Calculations on Ta<sub>3</sub>SeI<sub>4</sub>Br<sub>3</sub> in P3m1, No. 156 with r2SCAN+rVV10 yield a shortest Ta–Se distance of 2.53 Å, a shortest Ta–Br distance of 2.56 Å and a shortest Ta–I distance of 2.89 Å.

Calculations on YTiRuSi<sub>2</sub> in I-4m2, No. 119 with r2SCAN meta-GGA yield a nearest-neighbour Si–Si distance of 2.41 Å, a shortest Ru–Si distance of 2.49 Å, a shortest Ti–Si distance of 2.49 Å and a shortest Y–Si distance of 3.06 Å.

With r2SCAN+rVV10, we obtain for Sr2(C2HO4)2(C2O4)·2H2O in P21/c a shortest H–O distance of 0.98 Å, a shortest C–O distance of 1.22 Å and a shortest Sr–O distance of 2.54 Å.

With r2SCAN meta-GGA, we obtain for TiMnRhPt in F-43m, No. 216 a shortest Mn–Rh distance of 2.68 Å, a shortest Ti–Pt distance of 2.68 Å and a shortest Ti–Rh distance of 2.68 Å.

Calculations on Y<sub>5</sub>Sn<sub>3</sub>C in P6<sub>3</sub>/mcm, No. 193 with r2SCAN meta-GGA yield a shortest Y–C distance of 2.51 Å and a shortest Y–Sn distance of 3.17 Å.

Calculations on YbHf(PO<sub>4</sub>)<sub>2</sub> in C2/m, No. 12 with r2SCAN meta-GGA yield a shortest P–O distance of 1.50 Å, a shortest Hf–O distance of 2.03 Å and a shortest Yb–O distance of 2.37 Å.

With r2SCAN meta-GGA, we obtain for La<sub>2</sub>Rh<sub>3</sub>AuSb<sub>4</sub> in P-4m2, No. 115 a shortest Rh–Sb distance of 2.58 Å, a shortest Au–Sb distance of 2.73 Å and a shortest La–Sb distance of 3.47 Å.

With r2SCAN+rVV10, we obtain for Co<sub>2</sub>VTe<sub>3</sub> in P2<sub>1</sub>/m, No. 11 a nearest-neighbour Co–Co distance of 2.47 Å, a shortest Co–Te distance of 2.53 Å and a shortest Co–V distance of 2.57 Å.

Calculations on CoNi3Al4 in P4/mmm with r2SCAN meta-GGA yield a shortest Co–Al distance of 2.45 Å and a shortest Ni–Al distance of 2.48 Å.

Calculations on Ni5V2O8(OH)4 in C2/m with r2SCAN+U yield a shortest O–H distance of 0.97 Å, a shortest V–O distance of 1.71 Å and a shortest Ni–O distance of 1.98 Å.

Calculations on PdSb<sub>2</sub>O<sub>6</sub> in P321, No. 150 with r2SCAN meta-GGA yield a shortest Sb–O distance of 1.98 Å and a shortest Pd–O distance of 2.15 Å.

Calculations on Ba<sub>2</sub>Co(OH)<sub>6</sub> in P2<sub>1</sub>/c, No. 14 with r2SCAN+U yield a shortest O–H distance of 0.97 Å, a shortest Co–O distance of 2.07 Å and a shortest Ba–O distance of 2.68 Å.

Calculations on scandium (Sc) in R-3m, No. 166 with r2SCAN meta-GGA yield a nearest-neighbour Sc–Sc distance of 3.28 Å.

Calculations on C<sub>10</sub>H<sub>10</sub>F<sub>2</sub>N<sub>6</sub>O<sub>6</sub> in P2<sub>1</sub>/c, No. 14 with r2SCAN+rVV10 yield a shortest H–N distance of 1.01 Å, a shortest C–H distance of 1.08 Å, a shortest C–O distance of 1.22 Å, a shortest C–N distance of 1.31 Å and a shortest C–F distance of 1.34 Å.

Calculations on NaCu<sub>2</sub>AcF<sub>8</sub> in I422, No. 97 with r2SCAN+U yield a shortest Cu–F distance of 1.89 Å, a shortest Na–F distance of 2.45 Å and a shortest Ac–F distance of 2.50 Å.

Calculations on In3Ga3Sn8 in Immm with r2SCAN meta-GGA yield a nearest-neighbour Ga–Ga distance of 2.66 Å, a shortest Ga–Sn distance of 2.92 Å and a shortest In–Sn distance of 3.23 Å.